DFT results

Hf(SO4)(SeO3) in Pmn2_1 was studied in r2SCAN, where its net magnetic moment μ equals 0.00 μB/atom. Within HSE06, Fe(OH)2F in Cc is found to have a calculated E_gap of 4.01 eV.